Simulation summary

| Formula | Space group | Functional | Elastic constant C12 [GPa] | Elastic constant C44 [GPa] | Largest atomic spin magnetic moment [μ_B] | Hill-averaged Poisson ratio |
|---|---|---|---|---|---|---|
| CrFeCoPb | #216 | DFT-PBEsol | 169.9 | 80.24 | 2.122 | 0.395 |